Computed values

- low-density a-InGaZnO$_{4}$ model with ρ = 5.24 g·cm⁻³, In atom (neighbours O at 2.05, 2.17, 2.18, 2.19, 2.29 and 2.60 Å; nearest metal Zn at 3.14 Å; 4.47 Å from the defect) at an O vacancy (charge +1; the missing O was bonded to 2 Ga and 1 Zn; nearest metals Ga at 1.8 Å, Ga at 1.8 Å, Zn at 2.2 Å, Ga at 3.2 Å and In at 3.4 Å): LAK on r2SCAN geometries (remark: a learned potential made the glass; this form is never the stable one in HSE06) net s spin on the atom (in its PAW sphere) 0.003 electrons, net p spin on the atom (in its PAW sphere) 0.002 electrons, net d spin on the atom (in its PAW sphere) 0.001 electrons